Mg2RhCu3 (space group R-3m), (01-12) slab by r2SCAN meta-GGA → surface energy γ 1.49 J/m²
NpPd8 (space group I4/mmm), (101) slab by r2SCAN meta-GGA → surface energy γ 1.59 J/m²
LiGaGe2Se6 (space group Cc) by r2SCAN meta-GGA → net magnetic moment μ 0.00 μB per atom
ZnInAsSe (space group R3m) by HSE06+D3 → net magnetic moment μ 0.00 μB per atom
Ag6TcF12 (space group R-3) by r2SCAN meta-GGA → site magnetic moment (max.) 1.67 μB, net magnetization 0.04 T, absolute spin polarisation at the Fermi level 100 %, FM stabilisation energy against the most favourable competing order 53 meV per magnetic atom
Li2MgGe (space group F-43m), (110) slab by r2SCAN+rVV10 → surface energy γ 0.90 J/m²
Ni3(AsO4)2 (space group Cmce), (110) surface by r2SCAN+U+rVV10 → surface energy γ 1.46 J/m²
cesium cobaltinitrite (space group Fm-3), (111) slab by HSE06, as a correction to r2SCAN+rVV10 (remark: about 1.6 eV more on a face of like energy) → HSE06 depth of the valence band maximum below the vacuum level 6.30 eV, HSE06 electron affinity of the most stable surface 1.74 eV
Tl2S3 (space group R-3m) by HSE06 hybrid DFT → theoretical Eg^dir 0.57 eV
Hf3AlC2 MAX phase, P_i center by r2SCAN meta-GGA → binding energy of a single interstitial P atom 1.38 eV, ΔV_rel(P_i) -0.4 Å3, change in the cell's net magnetic moment due to a single phosphorus interstitial 0.00 μB
Cu2ZnSnTeSe3 (space group P1) by HSE06 hybrid DFT → theoretical Eg^dir 0.75 eV
Ba4Nb2O9 (space group P63/m) by HSE06 hybrid DFT → net magnetic moment μ 0.00 μB per atom